First-principles data

When Pd7AgAu4 in P-1 is calculated with DFT (r2SCAN), the Drude plasma frequency is 4.00 eV, the rms electron group velocity at EF is 3.31 ×10⁵ m/s, the resistivity–mean free path product (ρλ) is 13.5 ×10⁻¹⁶ Ω m², the ħω_p,min is 3.47 eV, the largest principal plasma frequency is 4.53 eV and the product of resistivity and electron mean free path along the most favourable axis is 11.6 ×10⁻¹⁶ Ω m².
We ran DFT (r2SCAN) on NiMg₂Y in No. 63 and found that its Drude plasma frequency is 3.42 eV, its rms electron group velocity at EF is 3.93 ×10⁵ m/s, its resistivity–mean free path product (ρλ) is 18.4 ×10⁻¹⁶ Ω m², its ħω_p,min is 2.66 eV, its largest principal plasma frequency is 4.20 eV and its product of resistivity and electron mean free path along the most favourable axis is 13.0 ×10⁻¹⁶ Ω m².